First-principles data

rhombohedral MnS (manganous sulfide) (R-3m) by r²SCAN → maximum local spin moment 4.268 Bohr magnetons; vs observed: MnS (α, Fm-3m): ordered moment = 5 μB (for Mn, low temperature, neutron diffraction)
Cd5S4Se (Cm), Cl substituting for S (site 1 of 4), 1 in 12 by r²SCAN → lattice parameter along the a axis 7.305 Å, cell length b 4.221 Å, c-axis lattice parameter 17.42 Å, average of the 4 shortest interatomic distances from the doping site 2.785 Å, change in average atomic volume 2.114 %